Formula	Symmetry	Case	Method	Remark	Result
C11b Cr<sub>2</sub>Al	-	+2% [100] uniaxial strain, lateral dimensions fixed	r²SCAN	doubtful	total energy per atom referenced to zero strain 5.542 meV/atom
Ti<sub>2</sub>Cr	I4/mmm, no. 139	+3% biaxial strain parallel to (001), zero out-of-plane strain	MACE-MPA-0 (machine-learned potential)	-	total energy per atom referenced to zero strain 17.42 meV/atom; mean in-plane normal stress in the tension-positive convention 5.732 GPa
CoNi<sub>5</sub>	P2/m, no. 10	+1% equibiaxial strain in (100)	SevenNet-l3i5 (machine-learned potential)	-	total energy per atom referenced to zero strain 2.572 meV/atom; mean in-plane normal stress in the tension-positive convention 3.780 GPa
Y<sub>4</sub>Rh<sub>3</sub>Pt	P4/mmm, no. 123	+3% equibiaxial strain in (110)	PBEsol	doubtful	total energy per atom referenced to zero strain 17.43 meV/atom
Mn2Ge	P63/mmc	+2.25% biaxial strain in the (0001) plane	WC	-	total energy per atom referenced to zero strain 15.39 meV/atom; mean in-plane normal stress in the tension-positive convention 8.963 GPa
RuAl<sub>2</sub>	I4/mmm, no. 139	uniaxial strain ∥ [001]: -0.5%	PBEsol	-	total energy per atom referenced to zero strain 0.262 meV/atom; applied uniaxial stress (σ > 0 for tension) -1.157 GPa
L12 Mn<sub>3</sub>Ge	Pm-3m, no. 221	+1.6% equibiaxial strain in (111)	PET-OMat-S (machine-learned potential)	-	total energy per atom referenced to zero strain 6.971 meV/atom; mean in-plane normal stress in the tension-positive convention 5.595 GPa
Fe<sub>2</sub>Pd<sub>3</sub>Pt<sub>2</sub>Ni	Amm2, no. 38	uniaxial strain ∥ [010]: -1.5%	EAM (force field)	-	total energy per atom referenced to zero strain 1.526 meV/atom; applied uniaxial stress (σ > 0 for tension) -2.465 GPa
B11 TiAg	P4/nmm	+0.8% uniaxial strain along [110]	EAM (force field)	-	total energy per atom referenced to zero strain 0.193 meV/atom; applied uniaxial stress (σ > 0 for tension) 0.312 GPa
gupeiite (Fe<sub>3</sub>Si)	-	uniaxial strain ∥ [001]: -1.2%	HSE06	doubtful	total energy per atom referenced to zero strain -30.65 meV/atom; applied uniaxial stress (σ > 0 for tension) 11.35 GPa
Cd<sub>3</sub>Zn<sub>3</sub>S<sub>2</sub>Se<sub>4</sub>	Pm, no. 6	+1.6% biaxial strain parallel to (001), zero out-of-plane strain	Stillinger-Weber (force field)	-	total energy per atom referenced to zero strain 6.161 meV/atom; mean in-plane normal stress in the tension-positive convention 2.501 GPa
HfZr2Mg3	I4/mmm	-3% biaxial strain in the (110) plane	PET-OMAD-S (machine-learned potential)	-	total energy per atom referenced to zero strain 3.582 meV/atom; mean in-plane normal stress in the tension-positive convention -0.564 GPa
SnInBiTe<sub>4</sub>	-	isolated sheet, uniaxial Δa/a<sub>0</sub> = +2%, with a the shortest lattice vector	AM05	-	total energy per atom referenced to zero strain 1.307 meV/atom; in-plane uniaxial stress (+ tensile, − compressive) 0.962 N/m
MoRu<sub>6</sub>	C2/m, no. 12	-1.6% equibiaxial strain in (001)	GFN1-xTB (tight binding)	-	total energy per atom referenced to zero strain 7.160 meV/atom; mean in-plane normal stress in the tension-positive convention -4.962 GPa
Sn4Pb2STe5	P3m1	+3% uniaxial strain along [11-20], other dimensions held	mBEEF	-	total energy per atom referenced to zero strain 3.591 meV/atom; applied uniaxial stress (σ > 0 for tension) 1.706 GPa
trirutile Li<sub>2</sub>TiF<sub>6</sub>	-	+2.4% biaxial strain parallel to (100), zero out-of-plane strain	PET-MAD-S 1.6 (machine-learned potential)	-	total energy per atom referenced to zero strain 4.534 meV/atom; mean in-plane normal stress in the tension-positive convention 2.705 GPa